Computed values

With r²SCAN, we obtain for a Zn atom (bonded to 4 O; 3.96 Å from the defect) at an O vacancy holding two H (charge 0; as two H on metals; the missing O was bonded to 2 In and 1 Ga; nearest metals Ga at 1.7 Å, In at 2.0 Å, In at 2.4 Å, Ga at 3.3 Å and Zn at 3.8 Å) in amorphous InGaZnO4 of low density (4.75 g/cm³) (remark: not checked against measurements; a learned potential made the glass; with the core hole its sign may differ) an initial-state Zn 1s binding-energy shift (relative to its element's mean in the defect-free film) of 0.00 eV and an initial-state Zn 1s binding-energy shift (relative to the same atom without the defect) of -0.04 eV.